{"formula": "Zn3As2O6", "sg": "Pbam", "case": "at 300 K", "xc": "r²SCAN", "lattice contribution to the thermal conductivity [W m-1 K-1]": 2.0, "lattice thermal conductivity κl in the absence of isotopic disorder [W m-1 K-1]": 2.1, "lattice thermal conductivity of a polycrystal with 100 nm grains [W m-1 K-1]": 1.5, "lattice thermal diffusivity αL [mm²/s]": 0.99, "CV [MJ/(m³ K)]": 2.06, "heat-capacity-weighted anharmonic linewidth (% of frequency)": 4.0}
{"formula": "CaAl2Si2-type BaMg2As2", "case": "T = 600 K", "xc": "r2SCAN+rVV10", "κL along a [W m-1 K-1]": 3.4, "κL,b [W m-1 K-1]": 3.4, "lattice part of the thermal conductivity along c [W m-1 K-1]": 2.7}